Calculated properties

## clean (110) surface of molybdenum, reaction Ru(EtCp)2 → C14H17Ru* + H* (by C-H scission; Ru(EtCp)2 = bis(ethylcyclopentadienyl)ruthenium) at a full inhibitor layer of 3-hexyne (bound by hexyne → C6H9* + ½ H2; 3.3 per nm²), less one molecule per cell,, 1.54 nm² cell, gas at 10 Pa
transition-state theory on optB88-vdW//r2SCAN+rVV10 results
remark: not checked against measurements; assumes that the H is carried off; with estimated vibrations
log10 of the net rate per site in s⁻¹, ignoring competing reactions (150 °C): 2.1
log10 of the net rate per site in s⁻¹, ignoring competing reactions (250 °C): 1.4
log10 of the net rate per site in s⁻¹, ignoring competing reactions (350 °C): 1.0

## β-Si3N4(0001) with 6.0 OH and 6.0 NH per nm², carrying the product of Mo(CO)6 → Mo(CO)5* + CO, reaction Mo(CO)5* + H2 → Mo(CO)5(H2) (which leaves the surface), 1.50 nm² cell, gas at 10 Pa
transition-state theory on HSE06-D3(BJ)//r2SCAN+rVV10 results
remark: not checked against measurements; the saddle may be that of another motion; the slab has a lower form
Arrhenius activation energy of the reaction from the adsorbed state (250 °C): 0.65 eV
log10 of the rate constant of the reaction from the adsorbed state in s⁻¹ (250 °C): 6.4
log10 of the reverse rate constant in s⁻¹ (250 °C): 8.5
log10 of the reaction probability per collision (250 °C): -6.6

## OH-terminated amorphous SiO2 (4.1 OH nm⁻²), Cl atom (in Cl2Hf; bonded to Hf; one of 2 alike) of the adsorbed product of the step O-H* + O-HfCl3* → (O)2HfCl2* + HCl (earlier: HfCl4 binds at O-H and loses Cl as HCl), coverage 0.69 per nm²
PBEsol ΔSCF on r2SCAN+rVV10 geometries results
remark: not checked against measurements; one small patch, and a learned potential made the glass; the surface is metastable, as it has a lower form; the product may have lower forms
core-level Cl 2p3/2 binding-energy shift (relative to Cl bonded to Hf in gaseous HfCl4): -0.80 eV

## Ga–P bond cleavage in Ga(OH)2(H2O)-PH2 (a cluster model of GaP) by OH⁻ in aqueous solution, 3 further explicit waters, etchant at 1 mol/L, an alternative to the lowest path found, hydrolysis
LC-ωPBE-D3(BJ)/SMD//B3LYP-D4 results
remark: this method missed its lab check; the metal has fewer neighbors than in many solids, so may react far more easily than its film; the metal may hold too few waters; ωB97M-V's barriers on metals are below measured ones
Gibbs energy barrier at 25 °C (largest rise from the reactants or any minimum reached first): 94.3 kJ/mol

## Mo(OH)Cl4* dissociation to MoCl4* + OH* on β-Mo2N(001) (Mo/N termination)
rev-vdW-DF2 results
Mo-O distance in the transition state (breaking bond): 2.57 Å
magnitude of the transition state's imaginary frequency (rigid slab): 169 cm-1
net Bader charge on the adsorbate in the transition state: -1.51 e
zero-point correction to the forward barrier: -0.02 eV

## amorphous In-Zn oxide (In:Zn = 1:3), In atom (bonded to 6 O at 2.13 to 2.38 Å), defect-free, quenched sample 2
LAK on r2SCAN geometries results
remark: such values missed their lab check, which had only other elements; a learned potential made the glass
quadrupole coupling C_Q of ¹¹⁵In: 119 MHz

## slab model of the orthorhombic Pca21 Hf0.5Zr0.5O2 (011) surface (free-standing, 8 cation layers), polar axis c, Hf and Zr in alternate planes, with 1 NH3 taken up on each face per 37 Å² cell
one-shot HSE06 on r2SCAN+rVV10 orbitals and geometries results
remark: not checked against measurements
energy of the crystal that it was cut from relative to the bulk monoclinic (P21/c) phase: 66.1 meV per cation

## polar orthorhombic (Pca21) HfO2 with Sc on 6.25% of the cation sites and compensating vacancies on 1.56% of the O sites, (001) film at 0% biaxial strain, one quasi-random Hf30Sc2O63 cell
r2SCAN+rVV10 results
density: 10.105 g/cm³
effective polar phonon frequency: 311 cm-1

## intermetallic CoAl [Pm-3m, no. 221], cobalt atoms randomly occupying aluminum lattice sites, 11.8 per 100 lattice sites, or 24% of the Al sites, begun with parallel moments, atoms at rest, averaged over directions
LDA + Kubo-Greenwood on PBEsol geometries results
remark: not checked against measurements; functionals differ widely on it
residual resistivity of one spin channel alone (spin parallel to the starting moments): 130 μΩ cm
residual resistivity of one spin channel alone (spin antiparallel to the starting moments): 570 μΩ cm

## uncovered Rh(111) surface, reaction SiH4 → SiH3* + H* (dissociative adsorption), 0.99 nm² cell
rev-vdW-DF2//r2SCAN+rVV10 results
remark: not checked against measurements; its electronic state is in doubt; other bonds change too; r2SCAN+rVV10's magnetism here may be an artefact
reaction energy (from the separated reactants to the product): -3.38 eV

## gaseous Hf(OMe)4(PH3), name: tetramethoxo(phosphine)hafnium
ωB97M-V without VV10//ωB97X-D3(BJ) results
dipole moment: 1.90 D

## 4H-SiC [P6_3mc, no. 186], Cl_C-F_i pair, 4H polytype, charge +2, on the C site with 4 Si at 1.89 Å, atom: F with 3 Si at 1.82 to 2.16 Å, 1 Cl at 2.25 Å and 4 C at 2.31 to 2.35 Å, part of the defect
r2SCAN ΔSCF results
remark: such values missed their lab check, which had only other elements
core-level F 1s binding-energy shift (relative to F on C's site at charge +1): -0.87 eV
initial-state part of the F 1s shift (relative to F on C's site at charge +1): -0.90 eV
final-state (screening) part of the F 1s shift (relative to F on C's site at charge +1): 0.03 eV